According to SevenNet-l3i5 (machine-learned potential), trigonal BaIrAlO6 (P312, #149) has a mean atomic volume of 14.7 Å^3/atom.